NaTiS2 (P-3m1, No. 164)
functional: GGA-PBEsol
electronic DOS in a window of about ±0.2 eV centered on the Fermi energy: 0.568 states/eV per atom
⟨vF⟩: 3.329 10⁵ m/s

V4MnRu (P4/mmm, No. 123)
functional: SCAN
computed energy gap: 0.00 eV

GdPdSn (P-62m, No. 189)
functional: r²SCAN
E_f: -0.95 eV/atom

TiMoCu4Ag2 (P-4m2, No. 115)
functional: r²SCAN
net magnetization: 0.63 μB per atom

WMo3 (Fm-3m, No. 225), P = 5 GPa
functional: HSE
compression modulus: 320 GPa

CsRbPtC2 (P3m1, No. 156)
functional: r²SCAN+rVV10
remark: doubtful
hole effective mass (harmonic mean over directions): 0.362 m_0

Sb2O2Se (Immm, No. 71), P = 1.5 GPa
functional: r²SCAN
computed energy gap: 0.00 eV

InAl3N3P (Cm, No. 8)
functional: PET-OMat-S (machine-learned potential)
G_Hill: 48.30 GPa
Young's modulus (Voigt–Reuss–Hill average): 124.8 GPa
polycrystalline Poisson's ratio ν (Hill average): 0.291
longitudinal wave velocity of the polycrystalline aggregate: 6.712 km s⁻¹
polycrystalline shear wave velocity: 3.641 km s⁻¹
Debye characteristic temperature from elastic data: 487.1 K

Mg2Zn3O5 (Imm2, No. 44), -1.5% (001) biaxial strain
functional: BLYP
remark: doubtful
hole effective mass (harmonic mean over directions): 0.875 m_0

RuCu4Al5 (C2/m, No. 12)
functional: SCAN+rVV10
electronic DOS in a window of about ±0.2 eV centered on the Fermi energy: 0.336 states/eV per atom

Ca2Ti2SnO8 (C2/m, No. 12), +3% [001] uniaxial strain
functional: r²SCAN+D3(BJ)-ATM
remark: doubtful
conduction-band effective mass: 2.15 m_0

Ga4AlN2As3 (R3m, No. 160), P = 5 GPa
functional: r²SCAN
(V − V0)/V0: -4.628 %

AlInSi2S6 (P312, No. 149)
functional: HSE06+D3
computed lowest direct bandgap: 3.154 eV
G_Hill: 17.44 GPa
Young's modulus (Voigt–Reuss–Hill average): 44.22 GPa
elastic stiffness coefficient c11: 148.7 GPa
elastic stiffness coefficient c12: 43.64 GPa
elastic stiffness coefficient c13: 3.55 GPa

BeMg2Te3 (Cmc21)
functional: HSE
absorption edge at α = 10 μm⁻¹: 4.045 eV
reflectance at 589 nm: 18.71 %
n(589 nm): 2.525
k (589 nm): 0.000
k (193 nm): 2.548

RbIn2GaI4 (P2/m, No. 10)
functional: GGA-PBEsol
Debye characteristic temperature from elastic data: 118.8 K

Fe4Co2PdNi (Amm2, No. 38)
functional: r²SCAN
remark: doubtful: it relaxed to a cell whose proportions differ from the given one's by over 8%
net magnetization: 2.14 μB per atom